Simulation summary

AgBi₂Se₄ in C2/m
functional: r2SCAN+rVV10
(ρλ)_max (worst transport axis): 42.5 ×10⁻¹⁶ Ω m²

Sr₂SbCl in I4₁/amd
functional: r2SCAN+rVV10
E(VB) − E(VB−1): 0.00 eV

C₈H₂₀N₂O₂Sn in Aea2
functional: r2SCAN+rVV10
average electron effective mass: 1.70 m₀

Zr₃Hg in Pm-3n
functional: r2SCAN
C11: 221 GPa
C12: 54.6 GPa
C44: 52.8 GPa

MgIr2Zn3Si2 in P3m1
functional: r2SCAN
reflectance at 450 nm: 41 %
reflectance at 550 nm: 44 %
reflectance at 633 nm: 44 %
reflectance at 650 nm: 44 %

AgCuRe₂O₈ in C2/m
functional: r2SCAN+rVV10 shifted to the HSE06 gap
refractive index (589 nm, 17° from c): 2.32
index of refraction at 589 nm along a principal axis tilted 38° from a: 2.67
b-axis refractive index at 589 nm: 3.08

Na3HgF6 in R3
functional: r2SCAN
magnitude of m_s(Hg) with SOC: 0.29 μ_B
net spin moment with SOC: 0.97 μB per formula unit

SmMn₄Co₈ in I4/mmm
functional: r2SCAN
incompressibility: 127 GPa

In2GaBi in P4/mmm
functional: r2SCAN+rVV10
E_f: 0.10 eV atom⁻¹

Tl₂HfSe₃ in P2₁/m
functional: r2SCAN+rVV10
incompressibility: 35 GPa

Na3WF7 in Cm
functional: r2SCAN+U
effective valence band density of states (300 K): 2.8e+21 cm^-3
energy separation to the next valence band of the same spin: 0.00 eV
energy separation between the spin-up and spin-down valence-band maxima: 2.96 eV

Y7Co6Al7 in P4/mbm
functional: r2SCAN
volume per atom: 18.6 Å³/atom

USiO₄ (uranium(IV) silicate) in I4₁/amd
functional: r2SCAN+U
magnitude of m_s(U) with SOC: 1.57 μ_B

CsK2Ag3P2 in R-3m
functional: r2SCAN+rVV10
occupation n_3p per P atom: 4.4
phosphorus 3p band centre (filled states only, valence band top at zero): -1.57 eV

Ca₂MnPd₇P₃ in I-4m2
functional: r2SCAN
distance between the nearest palladium and phosphorus atoms: 2.30 angstrom
distance between the nearest manganese and palladium atoms: 2.78 angstrom
shortest Pd–Pd distance: 2.78 angstrom
distance between the nearest calcium and phosphorus atoms: 3.04 angstrom

La₄Mn₆O₁₉ in I23
functional: r2SCAN+U
average QTAIM charge of La: 2.24 e
average QTAIM charge of Mn: 2.01 e
average QTAIM charge of O: -1.11 e